{"formula": "CuInGe2P4", "sg": "P-421m", "xc": "r2SCAN+rVV10", "net spin moment [Bohr magnetons per atom]": 0.00}
{"formula": "Pt3AlO2(0001) surface", "sg": "P-3m1", "xc": "DFT (r2SCAN)", "specific surface energy [J/m2]": 1.45}
{"formula": "CuAl2Sn2P5", "sg": "C2", "xc": "r2SCAN+rVV10", "mean atomic volume [A^3/atom]": 21.5}
{"formula": "PbMnO3", "sg": "Fd-3m", "xc": "r2SCAN+U+rVV10", "heat of formation [eV/atom]": -1.53}
{"formula": "Bi2FePdO6", "sg": "Pm", "xc": "r2SCAN+U+rVV10", "ρ [g cm⁻³]": 8.53, "decomposition energy (negative if stable) [meV atom⁻¹]": 34}
{"formula": "LaTi3O6", "sg": "P21/c", "xc": "r2SCAN+U", "heat of formation [eV/atom]": -3.34}
{"formula": "NiPd5Tl2H", "sg": "P4/mmm", "xc": "DFT (PBEsol)", "K_0 [GPa]": 166}
{"formula": "Ga2O3", "sg": "I4/m", "xc": "DFT (r2SCAN)", "net spin moment [Bohr magnetons per atom]": 0.00}
{"formula": "ZrSn2S4", "sg": "C2/m", "xc": "r2SCAN+rVV10", "modulus of rigidity [GPa]": 25, "elastic modulus (E) [GPa]": 64}
{"formula": "LaCr3Sn", "sg": "P4/nmm", "xc": "DFT (r2SCAN)", "heat of formation [eV/atom]": -0.20}
{"formula": "MgAl2O4", "sg": "I-42m", "xc": "r2SCAN, of the electrons alone, at long wavelengths", "optical refractive index": 1.625, "birefringence magnitude": 0.044, "measured": "MgAl2O4 (Fd-3m): refractive index 1.72 (mean index)"}
{"formula": "Sr2AlS3", "sg": "Pc", "xc": "DFT (r2SCAN)", "net spin moment [Bohr magnetons per atom]": 0.00}
{"formula": "ZrCoNi2P", "sg": "Pmm2", "xc": "r2SCAN+rVV10", "decomposition energy (negative if stable) [meV atom⁻¹]": 36, "cohesive energy E_c [eV/atom]": 5.61, "N(E_F) [per eV per atom]": 0.73}
{"formula": "zircon-type NbBO4", "xc": "DFT (r2SCAN)", "net spin moment [Bohr magnetons per atom]": 0.00}
{"formula": "CoIr2S5", "sg": "P-1", "xc": "r2SCAN+rVV10", "mean atomic volume [A^3/atom]": 15.0}
{"formula": "InAlO3", "sg": "P63/mmc", "xc": "r2SCAN+rVV10", "net spin moment [Bohr magnetons per atom]": 0.00}